First-principles data

Crystal, Symmetry, Case, Functional, Result
hexagonal gallium(III) nitride, -, beryllium–beryllium defect pair (Be(Ga)–Be(i)), DFT-r2SCAN, "E_bind (Be(Ga)^- + Be(i)^2+ ⇌ (Be(Ga)-Be(i))^+, energy cost of separating the pair) 1.90 eV"
HP-LaPdSn, -, "(0001)-oriented surface, La3Pd-terminated, with Pd2Sn3 beneath", DFT-r2SCAN, vacuum work function 2.96 eV
goethite (FeO(OH)), Pnma, "(001) surface, ending in H over half a plane of O, half a plane of O and Fe, from the bulk band edges", DFT-HSE06, E_vac − E_CBM 4.58 eV
tetragonal Ag3InAl2Se6, "I-4, tetragonal", "(110)-oriented surface, terminated by 3 Se, with Ag3In2Al beneath, from the bulk band edges", DFT-HSE06, ionization potential 6.24 eV
monoclinic hafnia, "P2_1/c, monoclinic", lanthanum–magnesium defect pair (La(Hf)–Mg(Hf)), DFT-HSE06, "E_bind (EF = Ev + Eg/2, energy cost of separating the pair) -0.14 eV; E_bind (n-type limit, EF = Ec, energy cost of separating the pair) -0.14 eV"
orthorhombic La2Mo2O7, "Pnnm, orthorhombic", "(010)-oriented surface, O-terminated, with La, O and MoO beneath", DFT-r2SCAN, outward displacement of the outermost O atoms relative to the slab centre -0.03 angstrom
monoclinic ordered AgAlTe1.5Se0.5, "C2, monoclinic", "vacancy on the selenium sublattice, in the growth that favours it most", r²SCAN+rVV10 with HSE06 band edges, formation energy at the VBM for charge state +2 1.49 eV; formation energy at the VBM for charge state +1 2.66 eV; formation energy at the VBM for charge state 0 1.88 eV; formation energy at the VBM for charge state -1 3.36 eV; formation energy at the VBM for charge state -2 5.27 eV
Cs3AsS4, Pnma, "S on As's site, in the growth that favours it most", r²SCAN+rVV10 with HSE06 band edges, defect formation enthalpy with the Fermi energy at midgap 1.21 eV